First-principles data

[LAK on r2SCAN geometries] InGaZnO4 (amorphous, quench rate = 270 K/ps), O atom (bonded to 2 In and 1 Zn; 3.36 Å from the defect) at interstitial H (charge -1; as a hydroxyl; nearest metals Ga at 2.5 Å, In at 2.7 Å, Zn at 3.0 Å, In at 3.4 Å and In at 3.5 Å) (remark: such values missed their lab check; a learned potential made the glass; it may ionize in a larger cell; metals trap two of the electrons, and in HSE06 such forms are almost never as stable as charge +1): quadrupole coupling C_Q of ¹⁷O = 5.13 MHz